r²SCAN predicts that P incorporated on the O sublattice (P(O)) (next to 1 Te) in gamma-tellurium(IV) oxide [No. 19] (12.5% P doping) has a M_tot per cell of 1 Bohr magnetons and a maximum local spin moment of 0.548 Bohr magnetons.
PBEsol predicts that the K2SnBr4(0 0 1) surface [No. 12] (15.7 Å thin film) has a surface formation energy of 0.13 J/m2.
HSE06 predicts that the dicobalt nitride(1 0 0) surface [No. 58] (8.4 Å thin film) has a workfunction of 4.62 eV.
PET-OMAD-S (machine-learned potential) gives MgZnCd4S2Se4 [No. 8] a volume per atom of 25.6 Å³ per atom.
CHGNet 0.3.0 (machine-learned potential) predicts that WInO4 [I41/a] has a C44 of 43.07 GPa, a maximum phonon frequency at Γ (simulation cell) of 612.7 1/cm and a polycrystalline Poisson's ratio ν (Hill average) of 0.360.
r²SCAN gives the TaNiSi(10-10) surface [No. 189] (15.9 Å thin film) a calculated electronic band gap of 0.00 eV.
MS1 gives I incorporated on the Te sublattice (I(Te)) (6-fold site) in a sheet of Bi3Te4 (6.25% I doping) a workfunction of 4.39 eV.
HSE06 predicts that the (100) surface of SrRuPF [P4/nmm] (4.0 Å film) (remark: doubtful: it includes the strain energy of another functional's geometry) has a surface formation energy of 1.20 J/m2.
HSE06 gives neutral antisite La on the Y sublattice (La(Y)) in LaYInGa [No. 99] (32-atom supercell, referenced to the pure elements) (remark: doubtful: it includes the strain energy of another functional's geometry) an E_f of 0.16 eV.
vdW-DF-cx predicts that the (100) surface of Ir5Pt [Cmmm] (3.8 Å film) (remark: doubtful: it includes the strain energy of another functional's geometry) has a surface formation energy of 3.52 J/m2.
r2SCAN+D3(BJ) predicts that an isolated sheet of CdCl2-type nickel(IV) oxide (number of layers: 1) has an ionization potential of 8.76 eV.
r²SCAN predicts that neutral interstitial F (F(i)) in LuCu2O4 [No. 88] (cell size N_atoms = 28) has a near-Fermi-level density of states (DOS, window half-width ≈ 0.4 eV) of 0.204 states/eV per atom, a spin polarisation in the vicinity of the Fermi level of 71.96 %, a M_tot per cell of 3 Bohr magnetons and a maximum local spin moment of 0.392 Bohr magnetons.
r²SCAN predicts that ScHf2Pt9 [No. 123] has a cell parameter a of 3.998 Å and a lattice constant c of 11.99 Å.
SevenNet-l3i5 (machine-learned potential) predicts that a neutral Sn vacancy in RbSnBi [P63mc] (24-atom cell, from the pure elements) has an E_f of 0.63 eV.
PBEsol predicts that Hf incorporated on the Zr sublattice (Hf(Zr)) in Zr2MoGe2 [No. 127] (substitution level 1/12) has an energy of substitution of 0.20 eV.
PBEsol gives a neutral vacant Ba site (Va(Ba)) in Ba2CuO2F [No. 166] (cell size N_atoms = 42) a M_tot per cell of 2 Bohr magnetons and a maximum local spin moment of 0.210 Bohr magnetons.
MS0 gives a (001) surface slab of Au2Cu3 (≈15-Å-thick layer) a near-Fermi-level density of states (DOS, window half-width ≈ 0.2 eV) of 0.291 states/eV per atom.
PBEsol predicts that Mg incorporated on the Li sublattice (Mg(Li)) (site 1 of 3) in Li3NpO4 [No. 69] (substitution level 1/12) has a cell parameter a of 6.323 Å, a cell parameter along the b axis of 8.216 Å, a lattice constant c of 12.79 Å, a doped-site bond distance d_avg, averaged over the 6 nearest neighbours of 2.129 Å and a relative change in volume per atom of 0.719 %.
v2-sregTM predicts that the BaAgF6(11-20) surface [No. 166] (7.5 Å thin film) has a workfunction of 7.66 eV.
r²SCAN predicts that Bi incorporated on the Cd sublattice (Bi(Cd)) (site 2 of 2) in BeCd3O4 [No. 31] (substitution level 1/12) has a cell parameter a of 6.696 Å, a cell parameter along the b axis of 5.911 Å, a lattice constant c of 5.415 Å, a doped-site bond distance d_avg, averaged over the 4 nearest neighbours of 2.245 Å and a relative change in volume per atom of 1.652 %.
HSE06 gives the (110) surface of AgAt [F-43m] (7.0 Å film) an ionization potential of 5.91 eV.
r²SCAN gives Ni incorporated on the Ru sublattice (Ni(Ru)) in Ru2CoAl3 [No. 164] (substitution level 1/12) a cell parameter a of 4.142 Å, a lattice constant c of 5.083 Å, a doped-site bond distance d_avg, averaged over the 8 nearest neighbours of 2.548 Å and a relative change in volume per atom of -0.669 %.
WC gives the L10 VPt(1 1 0) surface (13.2 Å thin film) a workfunction of 4.79 eV.
r²SCAN predicts that neutral interstitial O (O(i)) in ScRhNi2B [No. 123] (cell size N_atoms = 30) has a largest displacement of a host atom of 0.303 Å.